Relaxed structures from a DFT study of a neutral Al atom on In's site in clean InAs(001)-β2(2×4)

They can include metastable forms and reference structures, such as a clean host or a free molecule. Learned potentials proposed many of the starting structures, and made any amorphous part.

A slab (AlAs88H24In75), relaxed in r2SCAN+rVV10 with the first 56 atoms held:
188
Lattice="17.2042 0 0 0 17.2042 0 0 0 27.5" pbc="T T F"
H 0.987 0 6
H 3.314 0 6
H 7.615 0 6
H 9.589 0 6
H 11.916 0 6
H 16.217 0 6
H 3.314 4.301 6
H 5.288 4.301 6
H 7.615 4.301 6
H 11.916 4.301 6
H 13.89 4.301 6
H 16.217 4.301 6
H 0.987 8.602 6
H 3.314 8.602 6
H 7.615 8.602 6
H 9.589 8.602 6
H 11.916 8.602 6
H 16.217 8.602 6
H 3.314 12.903 6
H 5.288 12.903 6
H 7.615 12.903 6
H 11.916 12.903 6
H 13.89 12.903 6
H 16.217 12.903 6
As 2.15 0 6.994
As 6.452 0 6.994
As 10.753 0 6.994
As 15.054 0 6.994
As 2.15 4.301 6.994
As 6.452 4.301 6.994
As 10.753 4.301 6.994
As 15.054 4.301 6.994
As 2.15 8.602 6.994
As 6.452 8.602 6.994
As 10.753 8.602 6.994
As 15.054 8.602 6.994
As 2.15 12.903 6.994
As 6.452 12.903 6.994
As 10.753 12.903 6.994
As 15.054 12.903 6.994
In 2.15 2.15 8.514
In 6.452 2.15 8.514
In 10.753 2.15 8.514
In 15.054 2.15 8.514
In 2.15 6.452 8.514
In 6.452 6.452 8.514
In 10.753 6.452 8.514
In 15.054 6.452 8.514
In 2.15 10.753 8.514
In 6.452 10.753 8.514
In 10.753 10.753 8.514
In 15.054 10.753 8.514
In 2.15 15.054 8.514
In 6.452 15.054 8.514
In 10.753 15.054 8.514
In 15.054 15.054 8.514
As 4.318 2.103 10.046
As 12.926 2.098 10.041
As 0.022 2.171 10.04
As 8.632 2.178 10.048
As 0.023 6.427 10.027
As 8.628 6.44 10.035
As 4.325 6.503 10.022
As 12.919 6.525 10.035
As 4.317 10.705 10.046
As 12.927 10.7 10.039
As 0.022 10.773 10.04
As 8.631 10.78 10.046
As 0.023 15.028 10.026
As 8.628 15.005 10.034
As 4.325 15.105 10.022
As 12.92 15.094 10.036
In 4.353 4.318 11.492
In 12.97 4.317 11.473
In 0.057 8.593 11.547
In 4.355 12.919 11.491
In 12.95 12.896 11.502
In 0.058 17.194 11.545
In 8.68 17.181 11.529
In 0.121 4.306 11.565
In 8.742 4.322 11.575
In 4.419 8.588 11.618
In 8.701 8.605 11.56
In 13.013 8.614 11.65
In 0.119 12.907 11.565
In 8.762 12.899 11.602
In 4.418 17.19 11.618
In 13.034 17.193 11.624
As 6.525 4.298 12.994
As 15.124 4.329 12.997
As 6.527 12.899 12.992
As 15.122 12.935 12.999
As 2.249 4.349 13.071
As 10.889 4.365 13.071
As 2.221 8.556 13.087
As 6.57 8.595 13.115
As 15.166 8.571 13.148
As 10.888 12.82 13.146
As 2.249 12.953 13.07
As 10.829 17.141 13.085
As 2.22 17.159 13.086
As 6.57 17.2 13.114
As 15.169 17.178 13.147
As 10.83 8.684 13.167
In 2.277 2.167 14.51
In 10.804 2.167 14.5
In 15.141 2.212 14.546
In 2.284 10.771 14.509
Al 10.824 10.772 14.52
In 15.105 10.813 14.54
In 6.539 2.193 14.567
In 6.54 6.4 14.567
In 15.141 6.382 14.646
In 6.585 10.793 14.565
In 6.537 15.002 14.563
In 15.141 14.99 14.645
In 2.151 6.432 14.69
In 10.927 6.471 14.674
In 2.149 15.037 14.689
In 10.926 14.994 14.67
As 12.836 10.8 15.907
As 0.139 2.222 15.986
As 12.94 2.201 15.984
As 0.123 10.824 15.966
As 8.816 10.831 15.975
As 4.391 2.219 16.072
As 8.693 2.231 16.064
As 4.386 6.373 16.087
As 8.699 6.365 16.08
As 4.417 10.821 16.059
As 4.385 14.976 16.085
As 8.697 14.965 16.075
As 0.01 6.41 16.286
As 13.063 6.414 16.275
As 0.01 15.02 16.285
As 13.061 15.022 16.273
In 8.733 -0.001 17.429
In 4.362 8.606 17.448
In 8.753 8.623 17.402
In 4.357 -0.001 17.453
In 13.254 8.764 17.52
In 16.996 8.758 17.543
In 13.287 0.146 17.569
In 17.002 0.156 17.561
In 13.18 4.155 17.739
In 4.455 4.292 17.725
In 8.641 4.293 17.728
In 13.149 12.74 17.687
In 17.095 12.761 17.736
In 4.456 12.89 17.718
In 8.66 12.869 17.69
In 17.105 4.159 17.756
As 6.57 8.621 18.829
As 2.115 0.011 18.897
As 6.552 0.004 18.851
As 10.964 0.007 18.888
As 2.112 8.617 18.885
As 10.964 8.61 18.89
As 2.237 12.883 19.241
As 10.849 12.88 19.247
As 15.146 0.879 19.307
As 2.243 4.281 19.256
As 10.851 4.281 19.256
As 15.113 9.484 19.256
As 15.104 11.975 19.317
As 15.138 3.376 19.367
As 6.549 4.286 19.397
As 6.565 12.878 19.369
In 2.907 1.986 20.402
In 10.189 1.984 20.399
In 2.895 6.606 20.351
In 10.199 6.599 20.361
In 2.905 10.592 20.389
In 10.188 10.589 20.396
In 2.893 15.197 20.356
In 10.197 15.197 20.355
In 6.563 6.714 20.648
In 6.553 1.876 20.696
In 6.556 10.483 20.684
In 6.559 15.296 20.655
As 4.474 1.209 22.303
As 8.63 1.215 22.308
As 4.477 7.346 22.258
As 8.634 7.341 22.28
As 4.476 9.827 22.29
As 8.629 9.822 22.306
As 4.472 15.93 22.268
As 8.635 15.938 22.279

A slab (AlAs88H24In75), relaxed in r2SCAN+rVV10 with the first 56 atoms held:
188
Lattice="17.2042 0 0 0 17.2042 0 0 0 27.5" pbc="T T F"
H 0.987 0 6
H 3.314 0 6
H 7.615 0 6
H 9.589 0 6
H 11.916 0 6
H 16.217 0 6
H 3.314 4.301 6
H 5.288 4.301 6
H 7.615 4.301 6
H 11.916 4.301 6
H 13.89 4.301 6
H 16.217 4.301 6
H 0.987 8.602 6
H 3.314 8.602 6
H 7.615 8.602 6
H 9.589 8.602 6
H 11.916 8.602 6
H 16.217 8.602 6
H 3.314 12.903 6
H 5.288 12.903 6
H 7.615 12.903 6
H 11.916 12.903 6
H 13.89 12.903 6
H 16.217 12.903 6
As 2.15 0 6.994
As 6.452 0 6.994
As 10.753 0 6.994
As 15.054 0 6.994
As 2.15 4.301 6.994
As 6.452 4.301 6.994
As 10.753 4.301 6.994
As 15.054 4.301 6.994
As 2.15 8.602 6.994
As 6.452 8.602 6.994
As 10.753 8.602 6.994
As 15.054 8.602 6.994
As 2.15 12.903 6.994
As 6.452 12.903 6.994
As 10.753 12.903 6.994
As 15.054 12.903 6.994
In 2.15 2.15 8.514
In 6.452 2.15 8.514
In 10.753 2.15 8.514
In 15.054 2.15 8.514
In 2.15 6.452 8.514
In 6.452 6.452 8.514
In 10.753 6.452 8.514
In 15.054 6.452 8.514
In 2.15 10.753 8.514
In 6.452 10.753 8.514
In 10.753 10.753 8.514
In 15.054 10.753 8.514
In 2.15 15.054 8.514
In 6.452 15.054 8.514
In 10.753 15.054 8.514
In 15.054 15.054 8.514
As 4.318 2.1 10.046
As 8.631 2.174 10.047
As 0.021 6.426 10.026
As 8.622 6.419 10.022
As 4.325 6.503 10.021
As 12.926 6.509 10.026
As 4.318 10.706 10.046
As 8.631 10.78 10.047
As 0.022 15.028 10.028
As 8.622 15.02 10.021
As 4.325 15.105 10.021
As 12.925 15.112 10.027
As 12.934 2.118 10.053
As 0.016 2.188 10.052
As 12.932 10.686 10.051
As 0.018 10.757 10.051
In 4.352 4.317 11.488
In 12.999 4.33 11.507
In 8.678 8.583 11.531
In 4.352 12.921 11.492
In 12.976 12.908 11.475
In 0.054 17.2 11.543
In 8.679 17.183 11.533
In 13.038 0.001 11.624
In 0.094 4.323 11.592
In 8.741 4.313 11.576
In 0.039 8.574 11.57
In 4.418 8.588 11.616
In 13.055 8.58 11.649
In 0.118 12.902 11.563
In 8.742 12.917 11.58
In 4.417 17.187 11.619
As 6.523 4.295 12.993
As 6.524 12.898 12.995
As 15.125 12.915 13.005
As 2.248 4.346 13.064
As 10.889 4.344 13.065
As 15.126 4.455 13.092
As 2.221 8.559 13.082
As 6.569 8.599 13.116
As 10.83 8.558 13.081
As 2.248 12.953 13.069
As 10.891 12.951 13.069
As 2.219 17.155 13.084
As 6.569 17.197 13.116
As 10.831 17.154 13.083
As 15.168 8.469 13.223
As 15.169 17.197 13.152
In 2.28 2.166 14.503
In 10.798 2.164 14.503
In 15.14 2.25 14.542
In 2.28 10.771 14.506
In 10.8 10.77 14.506
In 15.139 10.779 14.542
In 6.539 2.191 14.569
In 6.54 6.399 14.563
Al 15.143 6.405 14.637
In 6.539 10.795 14.573
In 6.54 15 14.567
In 15.142 14.989 14.641
In 2.12 6.432 14.675
In 10.962 6.432 14.675
In 2.147 15.035 14.691
In 10.935 15.034 14.69
As 0.141 2.215 15.976
As 12.938 2.194 15.978
As 0.139 10.824 15.978
As 12.938 10.803 15.981
As 4.389 2.216 16.071
As 8.69 2.228 16.069
As 4.367 6.373 16.07
As 8.716 6.362 16.068
As 4.389 10.822 16.075
As 8.691 10.834 16.072
As 4.385 14.974 16.086
As 8.697 14.963 16.083
As 13.184 6.416 16.173
As 17.103 6.412 16.172
As 0.007 15.015 16.287
As 13.075 15.019 16.288
In 4.353 8.595 17.445
In 8.732 8.595 17.429
In 8.728 17.201 17.437
In 13.305 8.726 17.531
In 16.987 8.734 17.515
In 4.356 17.201 17.453
In 13.295 0.15 17.572
In 16.996 0.157 17.557
In 13.201 4.176 17.694
In 17.086 4.182 17.705
In 4.449 4.297 17.714
In 8.639 4.298 17.724
In 13.189 12.752 17.739
In 17.098 12.758 17.75
In 4.453 12.896 17.729
In 8.635 12.897 17.737
As 6.547 8.597 18.847
As 2.11 0.003 18.89
As 6.546 0.001 18.858
As 10.967 0.003 18.886
As 2.096 8.594 18.869
As 10.982 8.593 18.867
As 2.222 4.292 19.222
As 10.868 4.292 19.227
As 15.15 0.904 19.304
As 15.141 3.401 19.344
As 15.151 9.457 19.283
As 2.235 12.886 19.251
As 10.855 12.885 19.253
As 6.542 4.29 19.388
As 15.141 11.954 19.364
As 6.541 12.892 19.407
In 2.881 6.596 20.349
In 2.885 1.997 20.375
In 10.199 1.996 20.376
In 10.201 6.595 20.35
In 2.883 10.576 20.374
In 10.202 10.576 20.374
In 2.887 15.203 20.369
In 10.197 15.202 20.368
In 6.544 1.887 20.687
In 6.544 6.7 20.668
In 6.543 10.474 20.686
In 6.544 15.312 20.682
As 4.454 1.245 22.287
As 8.632 1.243 22.291
As 4.45 7.332 22.267
As 8.635 7.333 22.271
As 4.451 9.815 22.281
As 8.635 9.816 22.282
As 4.454 15.965 22.282
As 8.635 15.964 22.284

A slab (AlAs88H24In75), relaxed in r2SCAN+rVV10 with the first 56 atoms held:
188
Lattice="17.2042 0 0 0 17.2042 0 0 0 27.5" pbc="T T F"
H 0.987 0 6
H 3.314 0 6
H 7.615 0 6
H 9.589 0 6
H 11.916 0 6
H 16.217 0 6
H 3.314 4.301 6
H 5.288 4.301 6
H 7.615 4.301 6
H 11.916 4.301 6
H 13.89 4.301 6
H 16.217 4.301 6
H 0.987 8.602 6
H 3.314 8.602 6
H 7.615 8.602 6
H 9.589 8.602 6
H 11.916 8.602 6
H 16.217 8.602 6
H 3.314 12.903 6
H 5.288 12.903 6
H 7.615 12.903 6
H 11.916 12.903 6
H 13.89 12.903 6
H 16.217 12.903 6
As 2.15 0 6.994
As 6.452 0 6.994
As 10.753 0 6.994
As 15.054 0 6.994
As 2.15 4.301 6.994
As 6.452 4.301 6.994
As 10.753 4.301 6.994
As 15.054 4.301 6.994
As 2.15 8.602 6.994
As 6.452 8.602 6.994
As 10.753 8.602 6.994
As 15.054 8.602 6.994
As 2.15 12.903 6.994
As 6.452 12.903 6.994
As 10.753 12.903 6.994
As 15.054 12.903 6.994
In 2.15 2.15 8.514
In 6.452 2.15 8.514
In 10.753 2.15 8.514
In 15.054 2.15 8.514
In 2.15 6.452 8.514
In 6.452 6.452 8.514
In 10.753 6.452 8.514
In 15.054 6.452 8.514
In 2.15 10.753 8.514
In 6.452 10.753 8.514
In 10.753 10.753 8.514
In 15.054 10.753 8.514
In 2.15 15.054 8.514
In 6.452 15.054 8.514
In 10.753 15.054 8.514
In 15.054 15.054 8.514
As 4.318 2.104 10.046
As 12.928 2.097 10.042
As 0.021 2.172 10.042
As 8.632 2.178 10.047
As 0.019 6.442 10.036
As 8.623 6.42 10.023
As 4.324 6.505 10.022
As 12.929 6.522 10.035
As 4.318 10.705 10.046
As 12.926 10.699 10.039
As 0.022 10.774 10.039
As 8.632 10.778 10.048
As 0.017 15.013 10.036
As 8.622 15.02 10.023
As 4.324 15.105 10.022
As 12.93 15.092 10.036
In 4.352 4.32 11.491
In 12.975 4.315 11.474
In 8.681 8.585 11.536
In 4.349 12.919 11.492
In 12.995 12.894 11.502
In 0.055 17.189 11.543
In 8.679 17.186 11.533
In 0.118 4.313 11.563
In 8.742 4.316 11.58
In 0.042 8.609 11.566
In 4.415 8.589 11.62
In 13.051 8.611 11.645
In 0.099 12.893 11.587
In 8.744 12.915 11.58
In 4.417 17.19 11.618
In 13.038 17.191 11.624
As 6.523 4.298 12.994
As 15.125 4.351 13.004
As 6.524 12.902 12.993
As 2.248 4.349 13.069
As 10.891 4.347 13.069
As 2.218 8.556 13.089
As 6.569 8.598 13.117
As 10.833 8.555 13.088
As 15.126 12.807 13.076
As 10.892 12.949 13.071
As 2.245 12.95 13.071
As 2.219 17.159 13.084
As 6.569 17.202 13.116
As 10.831 17.157 13.083
As 15.168 8.683 13.21
As 15.169 17.155 13.152
In 2.278 2.167 14.507
In 10.802 2.166 14.507
In 15.139 2.212 14.538
In 2.229 10.77 14.514
In 10.851 10.768 14.514
Al 15.142 10.799 14.52
In 6.539 2.195 14.57
In 6.54 6.4 14.568
In 15.141 6.426 14.64
In 6.539 10.797 14.567
In 15.142 14.946 14.639
In 6.54 15.004 14.565
In 2.149 6.432 14.689
In 10.933 6.431 14.688
In 2.15 15.036 14.686
In 10.932 15.035 14.686
As 0.004 10.825 15.884
As 13.077 10.802 15.886
As 0.136 2.222 15.979
As 12.942 2.2 15.982
As 4.39 2.221 16.072
As 8.69 2.233 16.07
As 4.385 6.374 16.086
As 8.697 6.363 16.084
As 4.368 10.823 16.058
As 8.712 10.835 16.056
As 4.385 14.978 16.083
As 8.697 14.967 16.081
As 0.009 6.418 16.283
As 13.073 6.421 16.285
As 0.009 15.016 16.281
As 13.073 15.019 16.281
In 8.727 0.001 17.435
In 4.355 8.607 17.445
In 8.73 8.607 17.429
In 4.357 0 17.451
In 13.308 8.769 17.54
In 16.983 8.776 17.524
In 13.295 0.148 17.568
In 16.997 0.156 17.552
In 13.187 4.155 17.736
In 17.101 4.162 17.746
In 4.455 4.294 17.726
In 8.635 4.294 17.736
In 13.21 12.737 17.7
In 17.08 12.745 17.713
In 4.45 12.892 17.716
In 8.638 12.892 17.725
As 6.547 8.607 18.848
As 2.11 0.018 18.887
As 6.546 0 18.857
As 10.967 0.017 18.883
As 2.099 8.633 18.867
As 10.979 8.633 18.866
As 2.236 4.285 19.246
As 2.223 12.88 19.223
As 10.869 12.88 19.225
As 15.151 0.881 19.307
As 10.855 4.286 19.252
As 15.151 9.481 19.305
As 15.141 3.377 19.367
As 6.543 4.284 19.406
As 15.142 11.973 19.365
As 6.542 12.886 19.39
In 2.872 6.617 20.336
In 10.211 6.617 20.338
In 2.875 15.198 20.341
In 10.209 15.197 20.34
In 2.897 1.991 20.397
In 10.188 1.989 20.4
In 2.894 10.598 20.384
In 10.191 10.6 20.384
In 6.546 1.872 20.7
In 6.545 6.707 20.668
In 6.543 10.483 20.688
In 6.544 15.298 20.668
As 4.459 1.21 22.301
As 8.629 1.204 22.305
As 4.444 7.346 22.255
As 8.643 7.352 22.259
As 4.456 9.829 22.29
As 8.629 9.835 22.293
As 4.447 15.931 22.264
As 8.641 15.924 22.267
